{"compound": "MoTe₂", "space_group": "P2₁/m, #11", "system": "sheet, 2 layers", "method": "rev-vdW-DF2", "density of states within about 0.2 eV of the Fermi energy [states/eV per atom]": 0.305}
{"compound": "CuP2", "space_group": "P21/c", "system": "(001) surface, 13.9 Å film", "method": "PBE", "surface energy σ [J m⁻²]": 1.1}
{"compound": "YAlN₂", "space_group": "R3̄m, #166", "system": "(112̄0) slab, 9.6 Å film", "method": "revTPSS", "remark": "doubtful: it includes the strain energy of another functional's geometry", "surface energy σ [J m⁻²]": 1.8}
{"compound": "WMoSe₂Te₂", "space_group": "P3m1, #156", "system": "Sc_W center, 1 in 4", "method": "PBE", "remark": "doubtful: the moment doesn't fit the electron count, so bands are partly filled on this k-mesh", "calculated ε(lowest unoccupied) − ε(highest occupied) [eV]": 0.000}
{"compound": "BaNi₂As₂", "space_group": "C2/m, #12", "system": "(001) slab, 7.9 Å film", "method": "PBEsol", "density of states within about 0.2 eV of the Fermi energy [states/eV per atom]": 0.549}
{"compound": "ZnSiN₂", "space_group": "R3m, #160", "method": "PBE", "directional harmonic mean hole mass ⟨1/mh*⟩⁻¹ [mₑ]": 0.525, "modulus of rigidity (Hill average) [GPa]": 90.24, "VRH-averaged elastic modulus E [GPa]": 229.6, "elastic constant C11 [GPa]": 313.3, "elastic constant C12 [GPa]": 109.8}
{"compound": "Ga₆TeSe₅", "system": "sheet", "method": "PBE", "mixing enthalpy ΔH_mix with respect to GaTe and GaSe in the same 2D structure [meV/atom]": 5.432}
{"compound": "fluorite-type Al₂Cu", "space_group": "Fm3̄m, #225", "system": "(111) slab, 6.6 Å film", "method": "r²SCAN", "avg. NN distance rNN [Å]": 2.441, "slab thickness between the outermost nuclei [Å]": 4.582, "shortest nearest-neighbor distance [Å]": 2.423}
{"compound": "wurtzite MgTe", "system": "(101̄0) slab, 8.0 Å film", "method": "PET-MAD-S 1.6 (machine-learned potential)", "surface energy σ [J m⁻²]": 0.3}
{"compound": "TaNbN₂", "space_group": "Imm2, #44", "system": "B_N center (next to 4 Nb and 2 Ta), 5% B", "method": "AM05", "remark": "doubtful", "density of states within about 0.4 eV of the Fermi energy [states/eV per atom]": 0.221}
{"compound": "Cu3Au-type PtCu₃", "system": "(111) slab, 6.5 Å film", "method": "PBE", "surface energy σ [J m⁻²]": 1.4}
{"compound": "rutile SnO₂", "system": "(001) slab, 6.4 Å film", "method": "vdW-DF-cx", "remark": "doubtful: it includes the strain energy of another functional's geometry", "surface energy σ [J m⁻²]": 1.9}
{"compound": "TiTaAlC", "space_group": "P6₃mc, #186", "system": "Ta_Ti⁰ center, 32-atom cell, from the pure elements", "method": "r2SCAN+D3(BJ)-ATM", "defect formation energy [eV]": 0.5}
{"compound": "InBPAs", "space_group": "P3m1, #156", "method": "PET-OMat-S (machine-learned potential)", "average volume per atom [Å³ per atom]": 20}
{"compound": "MgCdZnTe₃", "space_group": "P3m1, #156", "system": "V_Te⁰ center (next to 4 Mg), 48-atom cell", "method": "r²SCAN", "mean radial displacement of the defect's first coordination shell (positive outward) [Å]": -0.333, "largest host-atom relaxation distance [Å]": 0.523}
{"compound": "HfSn2S6", "space_group": "C2/m", "method": "PET-OMAD-S+D3(BJ) (machine-learned potential)", "modulus of rigidity (Hill average) [GPa]": 25.82, "VRH-averaged elastic modulus E [GPa]": 64.22, "Poisson's ratio νH in the Hill approximation": 0.244}